Calculated properties

α-cristobalite SiO2(101) with 4.9 single silanols per nm², band of the antisymmetric C-H stretch of CH3 bonded to O (4 modes per cell) at the reacting site after the step O-H* + SiPh(OMe)3 → O-SiPh(OMe)2* + MeOH, 1.6 nm² cell; DFT-PBEsol (remark: not checked against measurements; the product may have lower forms; rough, from few k-points); absolute IR intensity A per cell (E ∥ surface, both directions summed) 49 km/mol
Si(100)-(2×1):H with one H bonded to each Si of every dimer, band of the Si-C stretch of CH2 bonded to C and Si (mixed with the skeletal bend at Si bonded to C, two Cl and Si; one mode per cell) at the reacting site after the step Si-H* + Si(nPr)Cl3 → Si-Si(nPr)Cl2* + HCl, 1.2 nm² cell; rev-vdW-DF2 (remark: not checked against measurements; the product may have lower forms); IIR per cell (E ⊥ surface) 6.9 km/mol
Si3N4(0001) (β phase, clean surface), band of the twist of CH2 bonded to C and N (the lower in wavenumber of 2 such; one mode per cell) at the reacting site after the step Hf(NEtMe)4 → Hf(NEtMe)3* + NEtMe*, 1.5 nm² cell; DFT-PBEsol (remark: not checked against measurements; the product may have lower forms); IIR per cell (E ⊥ surface) 0.6 km/mol
hydroxylated monoclinic HfO2(-111), with 2.3 terminal OH and 2.3 bridging OH per nm², band of the rock of CH3 bonded to N (the 3rd highest in wavenumber of 3 such; 2 modes per cell) at the reacting site after the step O-H* + SiMe2(NMe2)2 → O-SiMe2(NMe2)* + HNMe2, 1.3 nm² cell; DFT-PBEsol (remark: not checked against measurements; the product may have lower forms); IIR per cell (E ⊥ surface) 1.5 km/mol
clean alpha-Al2O3 (0001), band of the C-H stretch of CH3 bonded to N (the 2nd highest in wavenumber of 3 such; 2 modes per cell) at the reacting site after the step SiMe3(NMe2) → SiMe3* + NMe2*, 1.4 nm² cell; rev-vdW-DF2 (remark: not checked against measurements; the product may have lower forms); IIR per cell (E ⊥ surface) 110 km/mol
clean Ge(001)-2×1, band of the antisymmetric Si-H stretch of SiH3 bonded to Si (one mode per cell) at the reacting site after the step Si2H6(g) → Si2H5* + H* (at neighbouring atoms of two dimers in one row (bare Ge and bare Ge)), 2.6 nm² cell; rev-vdW-DF2 (remark: not checked against measurements; the product may have lower forms); IIR per cell (E ⊥ surface) 50 km/mol
NH2/H-terminated AlN(10-10) (one NH2 on each surface Al, one H on each surface N), band of the antisymmetric C-H stretch of CH3 bonded to Si (6 modes per cell) at the reacting site after the step N-H* + SiMe3(NMe2) → N-SiMe3* + HNMe2, 0.9 nm² cell; rev-vdW-DF2 (remark: not checked against measurements; the product may have lower forms); IIR per cell (E ⊥ surface) 20 km/mol
hydroxylated MgO(111), with 13.1 bridging OH per nm², band of the torsion of CH3 bonded to Si (mixed with the motion of the slab's own bonds; 2 modes per cell) at the reacting site after the step O-H* + SiMe3(NMe2) → O-SiMe3* + HNMe2, 0.9 nm² cell; r²SCAN+rVV10 (remark: not checked against measurements; the product may have lower forms; less sure, as it couples to atoms that were held); IIR per cell (E ⊥ surface) 0.0 km/mol
ZnS(110) (B3 structure) with a partially dissociated H2S layer (1:1 with surface Zn, one-third present as SH + H), band of the S-H stretch of SH2 bonded to Zn (the 4th highest in wavenumber of 6 such; one mode per cell), 1.2 nm² cell; r²SCAN+rVV10 (remark: not checked against measurements); IIR per cell (E ⊥ surface) 0.0 km/mol